DFT results

B2GP-PLYP-D3(BJ)//ωB97X-D3(BJ) predicts that the gas-phase ion-pair formation e⁻ + GeF4(PMe3) → GeF4⁻ + PMe3⁺ + e⁻ (remark: not checked against measurements) has a thermodynamic threshold (T = 0 K) of 7.19 eV.
ωB97M-V//ωB97X-D3(BJ) predicts that the gas-phase ion-pair formation e⁻ + LaCl2Br → LaCl2⁺ + Br⁻ + e⁻ (remark: not checked against measurements) has a thermodynamic threshold (T = 0 K) of 7.31 eV.
r²SCAN-D4//ωB97X-D3(BJ) gives dissociative electron attachment to gas-phase TeCl(SH) forming SH⁻ and TeCl (remark: not checked against measurements) a thermodynamic threshold (T = 0 K) of 0.02 eV.
PBE0-D3(BJ)//ωB97X-D3(BJ) gives the loss of O⁻ from IrO2I2 on gas-phase electron attachment to leave neutral IrOI2 (remark: not checked against measurements) a thermodynamic threshold (T = 0 K) of 2.01 eV.
B2GP-PLYP-D3(BJ)//ωB97X-D3(BJ) predicts that the OH⁺ + GeCl(OH)2 + 2e⁻ fragmentation channel of gas-phase GeCl(OH)3 under electron impact (remark: not checked against measurements) has a thermodynamic threshold (T = 0 K) of 17.28 eV.
PBE0-D3(BJ)//ωB97X-D3(BJ) gives the CF3⁺ + As(CF3) + 2e⁻ fragmentation channel of gas-phase As(CF3)2 under electron impact (remark: not checked against measurements) a thermodynamic threshold (T = 0 K) of 11.46 eV.
PBE0-D3(BJ)//ωB97X-D3(BJ) predicts that the gas-phase dissociative ionization e⁻ + RuOBr → RuBr + O⁺ + 2 e⁻ (remark: not checked against measurements; a ground state's spin is unsure) has a thermodynamic threshold (T = 0 K) of 18.36 eV.
PBE0-D3(BJ)//ωB97X-D3(BJ) gives the dipolar dissociation (DD) channel e⁻ + ReO3Cl → Cl⁻ + [ReO3]⁺ + e⁻ (gas phase) (remark: not checked against measurements) a thermodynamic threshold (T = 0 K) of 11.30 eV.
ωB97M-V//ωB97X-D3(BJ) gives the gas-phase dissociative electron attachment e⁻ + Si(OMe)3(OtBu) → Si(OMe)2(OtBu)⁻ + OCH3 (remark: not checked against measurements) a thermodynamic threshold (T = 0 K) of 3.87 eV.
ωB97M-V//ωB97X-D3(BJ) predicts that the Mo(C4H6)(CO)3⁻ + CO⁺ ion-pair channel of gas-phase Mo(C4H6)(CO)4 under electron impact (ligand: butadiene) (remark: not checked against measurements) has a thermodynamic threshold (T = 0 K) of 13.88 eV.
r²SCAN-D4//ωB97X-D3(BJ) predicts that the gas-phase dissociative ionization e⁻ + Ge(CH2Ph)Cl3 → GeCl3⁺ + CH2Ph + 2 e⁻ (remark: not checked against measurements) has a thermodynamic threshold (T = 0 K) of 11.12 eV.
r²SCAN-D4//ωB97X-D3(BJ) gives the gas-phase dissociative ionization e⁻ + NiCl2(NH3) → NiCl(NH3)⁺ + Cl + 2 e⁻ (remark: not checked against measurements) a thermodynamic threshold (T = 0 K) of 11.17 eV.
PBE0-D3(BJ)//ωB97X-D3(BJ) gives the dipolar dissociation (DD) channel e⁻ + WOCl4(OH2) → Cl⁻ + [WOCl3(OH2)]⁺ + e⁻ (gas phase) (remark: not checked against measurements) a thermodynamic threshold (T = 0 K) of 7.01 eV.
ωB97M-V//ωB97X-D3(BJ) gives the gas-phase EI fragmentation pathway Co(O2CH)2 + e⁻ → [Co(O2CH)]⁺ + O2CH + 2e⁻ (remark: not checked against measurements) a thermodynamic threshold (T = 0 K) of 12.51 eV.
PBE0-D3(BJ)//ωB97X-D3(BJ) gives Sb–Cl bond scission on electron attachment to gas-phase SbCl giving Sb⁻ and neutral Cl (remark: not checked against measurements) a thermodynamic threshold (T = 0 K) of 2.13 eV.
CCSD(T)//ωB97X-D3(BJ) predicts that the gas-phase dissociative ionization e⁻ + GaMe2(O2CH) → GaMe2 + O2CH⁺ (rearranged) + 2 e⁻ (remark: not checked against measurements) has a thermodynamic threshold (T = 0 K) of 12.71 eV.
ωB97M-V//ωB97X-D3(BJ) gives the dipolar dissociation (DD) channel e⁻ + GaBrI → I⁻ + [GaBr]⁺ + e⁻ (gas phase) (remark: not checked against measurements) a thermodynamic threshold (T = 0 K) of 7.49 eV.
CCSD(T)//ωB97X-D3(BJ) gives the dipolar dissociation (DD) channel e⁻ + SbCl2 → Cl⁻ + [SbCl]⁺ + e⁻ (gas phase) (remark: not checked against measurements) a thermodynamic threshold (T = 0 K) of 8.00 eV.
ωB97M-V//ωB97X-D3(BJ) gives the Si⁺ + NH3 + 2e⁻ product channel in the electron ionization of gas-phase Si(NH3) (remark: not checked against measurements) a thermodynamic threshold (T = 0 K) of 8.79 eV.
r²SCAN-D4//ωB97X-D3(BJ) gives the gas-phase dissociative ionization e⁻ + InCl(OtBu) → In(OtBu)⁺ + Cl + 2 e⁻ (remark: not checked against measurements) a thermodynamic threshold (T = 0 K) of 10.33 eV.
CCSD(T)//ωB97X-D3(BJ) predicts that the gas-phase dissociative electron attachment e⁻ + AlMe2(NHMe) → AlMe(NHMe)⁻ + CH3 (remark: not checked against measurements) has a thermodynamic threshold (T = 0 K) of 2.53 eV.
ωB97M-V//ωB97X-D3(BJ) predicts that the gas-phase dissociative electron attachment e⁻ + CHF2CF2 → CHF2⁻ + CF2 (parent molecule: 1,1,2,2-tetrafluoroethyl radical) (remark: not checked against measurements) has a thermodynamic threshold (T = 0 K) of 1.51 eV.
CCSD(T)//ωB97X-D3(BJ) predicts that the TeH⁻ + SiH3⁺ ion-pair channel of gas-phase TeH(SiH3) under electron impact (remark: not checked against measurements) has a thermodynamic threshold (T = 0 K) of 8.68 eV.
r²SCAN-D4//ωB97X-D3(BJ) predicts that the gas-phase dissociative electron attachment e⁻ + SiH3(nPr) → SiH3⁻ + nPr (remark: not checked against measurements) has a thermodynamic threshold (T = 0 K) of 1.99 eV.